Computed values

Crystal  System  Functional  Remark  Free-surface segregation energy (substitutional, bulk TiSi2 reference, solute on the TiSi2 fracture face, negative = binding) [eV]
Ti→W substitution at the coincident-site-lattice interface of C54 TiSi2(001) and Ru(0001)  area per solute atom 0.79 nm², surface unit cell ratio 1:3, rotation angle 29.9°, Ru strain 2% and 1.4%, axis convention a < b < c  DFT (r2SCAN)  not checked against measurements; an idealized interface, with no sites tried inside the Ru; the conductor would break within itself first  0.12
Cl substituting for Si at the metastable form of the coincidence interface of C54 TiSi2(001) with N-terminated TiN(111)  area per solute 1.38 nm², commensurate at 7:19 surface cells, twist angle of 4.2°, in-plane strains of -3.1% and -3.6% in TiN, lattice axes labelled a < b < c  DFT (r2SCAN)  not checked against measurements; an idealized interface, with no sites tried inside the TiN; the clean interface may be only metastable; the fracture surfaces are metastable; the host has moments that may be an artifact; the conductor would break within itself first  -4.51
ruthenium substituted on a Ti site at the CSL interface between C54-type TiSi2(001) and Ta-terminated WC-type TaN(0001)  area per solute 1.38 nm², commensurate at 7:19 surface cells, twist angle of 4.2°, in-plane strains of -1.2% and -1.8% in TaN, lattice axes labelled a < b < c  DFT (r2SCAN)  not checked against measurements; an idealized interface, with no sites tried inside the TaN; the host has moments that may be an artifact; the conductor would break within itself first  -1.02